r2SCAN shifted to the HSE06 gap gives Tl$_{2}$Ag$_{2}$ZrS$_{4}$ [C2/m, #12] a calculated onset energy in excess of the band gap E$_{g}$ of 0.16 eV, an energy at which direct absorption first reaches 10 per micrometre of 2.53 eV, an α$_{direct}$ at λ = 589 nm of 2.1 per μm and a η$_{max}$ of an ideal 0.5 μm thick solar cell (direct transitions only) of 25.3 %.

r2SCAN shifted to the HSE06 gap + SOC predicts that TlLaBr [P$\bar{3}$m1, #164] has a calculated onset energy in excess of the band gap E$_{g}$ of 0.62 eV, an energy at which direct absorption first reaches 10 per micrometre of 1.42 eV, an α$_{direct}$ at λ = 589 nm of 39 per μm and a η$_{max}$ of an ideal 0.5 μm thick solar cell (direct transitions only) of 8.6 %.

r2SCAN shifted to the HSE06 gap predicts that K$_{2}$BaIrO$_{5}$ [Immm, #71] has a calculated onset energy in excess of the band gap E$_{g}$ of 0.17 eV, an energy at which direct absorption first reaches 10 per micrometre of 2.41 eV, an α$_{direct}$ at λ = 589 nm of 1.1 per μm and a η$_{max}$ of an ideal 0.5 μm thick solar cell (direct transitions only) of 15.6 %.

r2SCAN shifted to the HSE06 gap + SOC predicts that K$_{2}$TlBiCl$_{6}$ [R3, #146] has a calculated onset energy in excess of the band gap E$_{g}$ of 0.04 eV, an energy at which direct absorption first reaches 10 per micrometre of 3.36 eV, an α$_{direct}$ at λ = 589 nm of 0.00 per μm and a η$_{max}$ of an ideal 0.5 μm thick solar cell (direct transitions only) of 8.1 %.